DFT results

SrV$_3$O$_7$ (Pmmn, No. 59)
functional: N12-SX
calculated widest DOS gap near the Fermi level E$_F$: 3.508 eV
calculated ε(lowest unoccupied) − ε(highest occupied): 3.508 eV
largest local spin magnetic moment μ$_{spin}$: 0.974 μB

Ti$_3$TaC$_2$N$_2$ (R$\bar{3}$m, No. 166), neutral missing Ti atom (next to 6 N), 32-atom cell, chemical potentials of the pure elements
functional: PET-OMAD-S (machine-learned potential)
energy of formation: 4.39 eV

Y$_3$ZrRh$_4$ (P4/mmm, No. 123), substitutional Hf impurity at the Y site (14-fold site), site fraction 1/12
functional: PBEsol
substitution energy E$_{sub}$: 0.05 eV

ordered Cd$_{0.6}$Zn$_{0.4}$S$_{0.4}$Se$_{0.6}$ (R3m, No. 160), (11$\bar{2}$0) surface plane, d$_{slab}$ = 4.1 Å
functional: PET-MAD-S 1.6 (machine-learned potential)
surface formation energy: 0.31 J m-2